DFT results

According to DFT-r2SCAN, TlNO$_2$ in No. 152 has a static permittivity of 22.4. At the r2SCAN+U and HSE06 level, NiIrF$_6$ in No. 148 shows a static permittivity of 4.7. At the DFT-r2SCAN level, InNbB$_2$O$_6$ in No. 31 (remark: has imaginary modes) shows a static permittivity of 21.5. According to DFT-r2SCAN, Co$_4$SnS$_8$ in No. 216 has a static permittivity of 14.1. According to DFT-r2SCAN, NASICON-type NaHf$_2$(AsO$_4$)$_3$ has a static permittivity of 9.1. At the r2SCAN and r2SCAN+rVV10 level, InSnO$_2$F in No. 99 shows a static permittivity of 30.6. According to DFT-r2SCAN, Wadsley–Roth Nb$_{12}$WO$_{33}$ has a static permittivity of 43.4. At the r2SCAN+U and HSE06 level, NiCoP$_4$O$_{12}$ in No. 15 shows a static permittivity of 5.6. According to r2SCAN and r2SCAN+rVV10, BaS2 in C2/c has a static permittivity of 9.2. According to r2SCAN and HSE06, BaAuF$_6$ in No. 2 has a static permittivity of 8.2. According to DFT-r2SCAN, SrPt$_4$As$_6$ in No. 15 has a static permittivity of 25.7. At the r2SCAN and HSE06 level, Cu$_2$ScO$_4$ in No. 15 shows a static permittivity of 14.4. At the DFT-r2SCAN level, BaMg$_3$GeN$_4$ in No. 8 shows a static permittivity of 15.9. According to r2SCAN and r2SCAN+rVV10, Cu$_2$GaAlTe$_4$ in No. 82 has a static permittivity of 11.6. According to r2SCAN and r2SCAN+rVV10, Tl$_3$TaS$_4$ in No. 217 has a static permittivity of 16.9. At the r2SCAN and r2SCAN+rVV10 level, AsS$_2$ in No. 2 shows a static permittivity of 18.7. At the DFT-r2SCAN level, NaBO$_2$ in No. 167 shows a static permittivity of 6.8. At the r2SCAN and r2SCAN+rVV10 level, C$_2$H$_8$NNaO$_6$P$_2$ in No. 2 shows a static permittivity of 4.5. At the DFT-r2SCAN level, NaEr(SO4)2 in P21/m shows a static permittivity of 7.1. At the r2SCAN+U and HSE06 level, Mn$_3$CrO$_8$ in No. 186 shows a static permittivity of 19.7. At the DFT-r2SCAN level, Y$_4$N$_2$S$_3$ in No. 12 shows a static permittivity of 14.2. According to DFT-r2SCAN, In2BP3O12 in P63/m has a static permittivity of 6.2. At the r2SCAN and r2SCAN+rVV10 level, Ba$_2$SeS in No. 166 shows a static permittivity of 12.3. According to DFT-r2SCAN, Ag$_2$VO$_2$(AsO$_4$) in No. 2 has a static permittivity of 16.7. At the r2SCAN and r2SCAN+rVV10 level, CsTmS$_2$ in No. 166 shows a static permittivity of 11.4. According to DFT-r2SCAN, MgZn3O4 in Cm has a static permittivity of 8.0. At the DFT-r2SCAN level, CaSc$_2$ZrO$_6$ in No. 146 shows a static permittivity of 17.5. According to r2SCAN+U and HSE06, GeV2O6 in P-1 has a static permittivity of 27.6. At the r2SCAN and r2SCAN+rVV10 level, 2H-MoSeS shows a static permittivity of 12.7. According to r2SCAN+U and HSE06, trirutile CoSb$_2$O$_6$ has a static permittivity of 10.4. According to DFT-r2SCAN, LiCaP3O9 in P-1 has a static permittivity of 6.6. At the r2SCAN and r2SCAN+rVV10 level, BaSrCa$_2$Sb$_2$O in No. 107 shows a static permittivity of 17.2.